Calculated properties

We ran PET-MAD, on structures that it relaxed and DFT didn't on a tetragonal FeCo4Ga3(110) slab (P4/mmm) (remark: on (110), next to Co and Fe) and found that its N2 dissociation barrier from the adsorbed state, with energies and relaxed structures from a machine-learned interatomic potential is 0.55 eV and its transition-state energy ETS for dissociative adsorption of N2 (ML force field for both relaxation and energies) is -0.37 eV.

When a monoclinic Sc6CN2(20-1) slab (C2/m) is calculated with PET-MAD, on structures that it relaxed and DFT didn't (remark: on (20−1), next to Sc), the N2 dissociation barrier from the adsorbed state, with energies and relaxed structures from a machine-learned interatomic potential is 1.26 eV and the MLIP energy of adjacent coadsorbed N2 fragments (MLIP-relaxed structures) is -3.20 eV.